cubic KMgF3(100) on tetragonal CuInSe2(110), fit 2; r²SCAN+rVV10; work of separation W_sep: 0.334 J m-2; d_min (film–substrate): 2.20 Å; interfacial dipole energy: -0.612 eV
cubic LaCd(100) on defect chalcopyrite ZnIn2Te4(100); r²SCAN+rVV10 (remark: this method failed a lab check: work of separation); work of separation W_sep: 2.09 J m-2
β′-TaRu(101) on hexagonal Sc2O2S(0001); r²SCAN+rVV10 (remark: this method failed a lab check: work of separation); work of separation W_sep: 2.04 J m-2
R-3m Sb2Te3(0001) on P21/c Ba2Bi2O5(10-1); r²SCAN+rVV10; work of separation W_sep: 0.294 J m-2; d_min (film–substrate): 3.07 Å; interfacial dipole energy: 0.578 eV